Simulation summary

When the (110) surface of RuPt (P4/mmm) (7.6 Å film) is calculated with vdW-DF-cx (remark: doubtful: it includes the strain energy of another functional's geometry), the surface energy is 2.99 J/m2.

We ran DFT-PBEsol on Te_Sb in Al3PAsSb (P3m1) (+2.4% biaxial strain in the (0001) plane (indexed on the ordered cell), 1 in 4) and found that its lattice constant a is 4.175 Å, its lattice constant c is 9.821 Å, its mean distance from the doped site to its 4 nearest neighbours is 2.713 Å and its change in volume per atom is -0.769 %.